Computed values

When the reaction Ru(C5H5)* + H2 → RuH(C5H5)* + H* (with that H on an atom that held the fragment) on amorphous TiO2 (4.1 OH nm⁻²) after the ligand exchange O-H* + RuCp2 → O-Ru(C5H5)* + CpH (1.46 nm² supercell) is calculated with rev-vdW-DF2//r²SCAN+rVV10 (remark: not checked against measurements; one patch of a glass that a learned potential made; the path runs on past a lower product), the reaction energy from the separated reactants to the adsorbed products is 0.22 eV.
When the reaction MoO2Cl2 → MoO2Cl* + Cl* at a full inhibitor layer of pyridine (bound by pyridine → C5H4N* + ½ H2; 4.2 per nm²) on clean Pt(111) (1.67 nm² supercell) is calculated with r²SCAN+rVV10 (remark: not checked against measurements; the inhibitors move aside, over an unknown barrier), the reaction energy from the separated reactants to the adsorbed products is -0.92 eV.
We ran optB88-vdW//r²SCAN+rVV10 on the reaction MoF6 → MoF4* + F* + F* (in which further bonds part too) on bare Ta(110) (1.23 nm² cell) (remark: not checked against measurements; other bonds change too) and found that its reaction energy from the separated reactants to the adsorbed products is -7.17 eV.
When the reaction C7H15F3NSi* → CH2* + C6H13F3NSi* at a full inhibitor layer of (dimethylamino)dimethyl(3,3,3-trifluoropropyl)silane (bound by SiMe2(C2H4CF3)(NMe2) → SiC7H15NF3* + ½ H2; 2.0 per nm²) on clean Mo(110) (1.54 nm² supercell) is calculated with rev-vdW-DF2//r²SCAN+rVV10 (remark: r2SCAN+rVV10 missed its lab check on layers' densities and losses; the products may lie far above their lowest places; the reference surface relaxed to a lower form), the ΔE_rxn (adsorbed products) is -0.25 eV.
When the reaction [C3H7O]* + Hf(NMe2)4 → NMe2* + [C3H7O]Hf(NMe2)3 (Hf(NMe2)4 = tetrakis(dimethylamido)hafnium) at a full inhibitor layer of isopropanol (bound by iPrOH → C3H7O* + ½ H2; 3.4 per nm²), less one molecule per cell, on clean Cu(111) (1.48 nm² supercell) is calculated with optB88-vdW//r²SCAN+rVV10 (remark: not checked against measurements), the reaction energy from the separated reactants to the adsorbed products is -1.27 eV and the overall reaction energy, separated reactants to separated products is 0.05 eV.
When the reaction PH2(tBu) → PH2* + tBu* (PH2(tBu) = (tert-butyl)phosphine) on Ge(100)-(2×1):H with one H per dimer atom (1.28 nm² supercell) is calculated with optB88-vdW//r²SCAN+rVV10 (remark: not checked against measurements), the reaction energy from the separated reactants to the adsorbed products is 0.87 eV.
When the reaction O-H* + HfCp(NMe2)3 → O-Hf(NMe2)3* + CpH (HfCp(NMe2)3 = (cyclopentadienyl)tris(dimethylamido)hafnium) on 4H-SiC(0001), with one OH on each top Si atom (0.98 nm² cell) is calculated with ωB97M-V//r²SCAN+rVV10 (remark: not checked against measurements; on the hexagonally stacked one of this polytype's two terraces; other bonds change too; the gaseous product is hardly bound there), the reaction energy from the separated reactants to the adsorbed products is -0.73 eV.
When the reaction C3H3N2* + H* → imidazole at a full inhibitor layer of imidazole (bound by imidazole + OH* → C3H3N2* + H2O; 3.3 per nm²) on amorphous HfO2 with 6.7 OH per 100 Å² of surface (1.19 nm² supercell) is calculated with HSE06-D3(BJ)//r²SCAN+rVV10 (remark: r2SCAN+rVV10 missed its lab check on layers' densities and losses; one patch of a glass that a learned potential made; other bonds change too), the ΔE_rxn (adsorbed products) is -0.14 eV, the ΔE_rxn to the separated products is 1.92 eV and the desorption energy E_des of the gas-phase product is 2.06 eV.
We ran optB88-vdW//r²SCAN+rVV10 on the reaction Hf(NMe2)4 → C8H23HfN4* + H* (by C-H scission; Hf(NMe2)4 = tetrakis(dimethylamido)hafnium) at a full inhibitor layer of FC6H4NH2 (bound by FC6H4NH2 → C6H5NF* + ½ H2; 2.7 per nm²) on clean W(110) (1.48 nm² supercell) (remark: not checked against measurements; a product has no bond to the surface, and might desorb; other bonds change too) and found that its reaction energy from the separated reactants to the adsorbed products is -2.90 eV.
When the reaction Ru(tmm)(CO)3 → Ru(tmm)(CO)2* + CO (Ru(tmm)(CO)3 = tricarbonyl(trimethylenemethane)ruthenium) at a full inhibitor layer of ethanol (bound by EtOH + OH* → C2H5O* + H2O; 4.5 per nm²), less one molecule per cell, on hydroxylated m-ZrO2(-111) with 4.5 bridging OH/nm² (1.33 nm² supercell) is calculated with rev-vdW-DF2//r²SCAN+rVV10 (remark: not checked against measurements; a spectator ligand has slipped on or left its metal), the overall reaction energy, separated reactants to separated products is 1.80 eV.
When the reaction MoCl5 → MoCl4* + Cl* at a full inhibitor layer of butylphosphonic acid (bound by BuPO3H2 → PC4H10O3* + H*; 2.8 per nm²), less one molecule per cell, on (0001) surface of wurtzite CoO bearing 5.7 bridging OH groups per square nanometre, representing cobalt native oxide (1.40 nm² supercell) is calculated with r²SCAN+rVV10 (remark: not checked against measurements; a surface atom is drawn up, over an unknown barrier; in the adsorbed product the ligand only bridges to the surface), the reaction energy from the separated reactants to the adsorbed products is -2.73 eV.
We ran r²SCAN+rVV10 on the reaction MoO2Cl2 → MoO2Cl* + Cl* at a full inhibitor layer of 1,2-ethanedithiol (bound by ethanedithiol → C2H5S2* + ½ H2; 3.4 per nm²) on clean TiN(100) (1.78 nm² supercell) (remark: not checked against measurements; the inhibitors move aside, over an unknown barrier; the reference layer relaxed to a lower form) and found that its reaction energy from the separated reactants to the adsorbed products is -1.58 eV.
When the reaction Ru(EtCp)* + H2 → RuH* + EtCpH on Cu2O(100) with 5.6 bridging OH per nm² (a model of copper's native oxide), carrying the product of O-H* + Ru(EtCp)(NC4H4) → O-Ru(EtCp)* + pyrrole (1.43 nm² supercell) is calculated with r²SCAN+rVV10 (remark: not checked against measurements; the precursor's own reaction is doubtful), the reaction energy from the separated reactants to the adsorbed products is 0.25 eV, the overall reaction energy, separated reactants to separated products is 2.67 eV and the desorption energy E_des of the gas-phase product is 2.42 eV.
We ran rev-vdW-DF2//r²SCAN+rVV10 on the reaction Si-H* + MoF6 → Si-F* + MoHF5 on β-Si3N4(0001) surface terminated with 6.0 Si-H and 6.0 NH groups per nm² (1.50 nm² supercell) (remark: not checked against measurements) and found that its reaction energy from the separated reactants to the adsorbed products is -0.52 eV, its overall reaction energy, separated reactants to separated products is -0.19 eV and its desorption energy E_des of the gas-phase product is 0.33 eV.
We ran rev-vdW-DF2//r²SCAN+rVV10 on the reaction Ru(PhEt)(Et-chd) → Ru(PhEt)* + Et-chd (Ru(PhEt)(Et-chd) = (1-ethyl-1,4-cyclohexadiene)(ethylbenzene)ruthenium) on model native oxide of Mo: a-MoO3, 4.1 OH nm⁻² (1.46 nm² supercell) (remark: not checked against measurements; one patch of a glass that a learned potential made) and found that its overall reaction energy, separated reactants to separated products is -0.71 eV.
We ran HSE06-D3(BJ)//r²SCAN+rVV10 on the reaction O-[C4H11Si]* + MoO2Cl2 → O-MoOCl2(O[C4H11Si])* at a full inhibitor layer of butylsilane (bound by SiH3(nBu) + H* → SiC4H11* + H2; 2.7 per nm²), less one molecule per cell, on amorphous Al2O3 with 7.2 OH per 100 Å² of surface (1.11 nm² supercell) (remark: not checked against measurements; one patch of a glass that a learned potential made; the slab has a lower form) and found that its reaction energy from the separated reactants to the adsorbed products is -1.30 eV.
We ran rev-vdW-DF2//r²SCAN+rVV10 on the reaction Hf(NEtMe)4 → C12H31HfN4* + H* (by C-H scission; Hf(NEtMe)4 = tetrakis(ethylmethylamido)hafnium) on clean Co(0001) (1.47 nm² supercell) (remark: not checked against measurements) and found that its reaction energy from the separated reactants to the adsorbed products, with the surface annealed is -2.29 eV.
We ran rev-vdW-DF2//r²SCAN+rVV10 on the reaction HfCp(NMe2)3 → Hf(NMe2)3* + C5H5* (HfCp(NMe2)3 = (cyclopentadienyl)tris(dimethylamido)hafnium) on (2×2)-O/Ru(0001) with 1/4 ML of O at hcp sites (1.01 nm² supercell) (remark: not checked against measurements) and found that its reaction energy from the separated reactants to the adsorbed products, with the surface annealed is -2.48 eV.
We ran rev-vdW-DF2//r²SCAN+rVV10 on the reaction MoOCl4 → MoOCl3* + Cl* (opening one of the surface's Si-O bonds) on amorphous SiO2 with a surface F density of 4.1 nm⁻² (1.45 nm² supercell) (remark: not checked against measurements; one patch of a glass that a learned potential made; the slab has a lower form) and found that its reaction energy from the separated reactants to the adsorbed products is -0.35 eV.
When the reaction N-H* + Ru(EtCp)2 → N-Ru(EtCp)* + EtCpH (Ru(EtCp)2 = bis(ethylcyclopentadienyl)ruthenium) on θ-TaN(0001) terminated by a full layer of NH at the next N sites (0.89 nm² supercell) is calculated with r²SCAN+rVV10 (remark: not checked against measurements; its electronic state is in doubt), the reaction energy from the separated reactants to the adsorbed products is 0.82 eV and the desorption energy E_des of the gas-phase product is 0.73 eV.
We ran HSE06-D3(BJ)//r²SCAN+rVV10 on the reaction Ru(dmbd)(CO)3 → Ru(dmbd)(CO)2* + CO (Ru(dmbd)(CO)3 = tricarbonyl(2,3-dimethylbutadiene)ruthenium) on wurtzite ZnO(0001) surface hydroxylated with 5.6 OH/nm² at bridging sites (1.08 nm² supercell) (remark: not checked against measurements; the polar slab has an unscreened field) and found that its reaction energy from the separated reactants to the adsorbed products is 0.01 eV, its overall reaction energy, separated reactants to separated products is 0.16 eV and its desorption energy E_des of the gas-phase product is 0.15 eV.
We ran HSE06-D3(BJ)//r²SCAN+rVV10 on the reaction Ge-H* + Hf(NEtMe)4 → Ge-Hf(NEtMe)3* + HNEtMe (Hf(NEtMe)4 = tetrakis(ethylmethylamido)hafnium) on Si0.5Ge0.5(100)-(2×1), with one H on each dimer atom (1.22 nm² cell) (remark: not checked against measurements; one random arrangement of the alloy) and found that its reaction energy from the separated reactants to the adsorbed products is -1.31 eV, its overall reaction energy, separated reactants to separated products is -0.73 eV and its desorption energy E_des of the gas-phase product is 0.58 eV.
When the reaction HfCp(NMe2)3 → C11H22HfN3* + H* (by C-H scission; HfCp(NMe2)3 = (cyclopentadienyl)tris(dimethylamido)hafnium) on bare WC(0001), ending in W (0.88 nm² cell) is calculated with optB88-vdW//r²SCAN+rVV10 (remark: not checked against measurements), the reaction energy from the separated reactants to the adsorbed products is -4.42 eV.
When the reaction MoCl5 → MoCl4* + Cl* at a full inhibitor layer of (dimethylamino)trimethylsilane (bound by SiMe3(NMe2) → SiC5H14N* + H*; 2.7 per nm²), less one molecule per cell, on bare CoSi2(111), ending in a Si-Co-Si trilayer (1.10 nm² cell) is calculated with optB88-vdW//r²SCAN+rVV10 (remark: not checked against measurements), the reaction energy from the separated reactants to the adsorbed products is -2.33 eV.
We ran optB88-vdW//r²SCAN+rVV10 on the reaction O-[C5H13O2Si]* + HfCl4 → O-HfCl3* + [C5H13O2Si]Cl at a full inhibitor layer of trimethoxy(propyl)silane (bound by Si(nPr)(OMe)3 + H* → SiC5H13O2* + CH4O; 2.0 per nm²), less one molecule per cell, on amorphous WO3 with 4.1 OH/nm² (model of the native oxide on W) (1.46 nm² supercell) (remark: not checked against measurements; one patch of a glass that a learned potential made) and found that its overall reaction energy, separated reactants to separated products is 0.34 eV.
We ran r²SCAN+rVV10 on the reaction C6H6N* + H* → aniline at a full inhibitor layer of aniline (bound by aniline + OH* → C6H6N* + H2O; 3.3 per nm²) on hydroxylated h-La2O3(0001) with 10.0 OH nm⁻² (1.20 nm² supercell) (remark: this method missed its lab check on layers' densities and losses; other bonds change too; the slab has a lower form; the surface has many forms, and lower ones may exist) and found that its ΔE_rxn to the separated products is 1.44 eV and its desorption energy E_des of the gas-phase product is 1.00 eV.
We ran rev-vdW-DF2//r²SCAN+rVV10 on the reaction N-H* + HfCp(NMe2)3 → N-Hf(NMe2)3* + CpH (HfCp(NMe2)3 = (cyclopentadienyl)tris(dimethylamido)hafnium) on NH2/H-terminated Si(100)-(2×1) (one of each per dimer, all NH2 on the same side of the dimer row) (1.18 nm² supercell) (remark: not checked against measurements) and found that its reaction energy from the separated reactants to the adsorbed products is -0.18 eV, its overall reaction energy, separated reactants to separated products is 0.24 eV, its reaction energy from the separated reactants to the separated products, with the surface annealed is 0.11 eV and its desorption energy E_des of the gas-phase product is 0.43 eV.
We ran r²SCAN+rVV10 on the reaction Mo(PhEt)2 → Mo(PhEt)* + PhEt (Mo(PhEt)2 = bis(ethylbenzene)molybdenum) on NH2/OH/NH-terminated amorphous Si2N2O (1.7, 3.4 and 3.4 groups/nm², respectively) (1.18 nm² supercell) (remark: not checked against measurements; a structure isn't fully relaxed; its edge-sharing tetrahedra may be unusually reactive; one patch of a glass that a learned potential made; the slab has a lower form) and found that its overall reaction energy, separated reactants to separated products is 1.48 eV.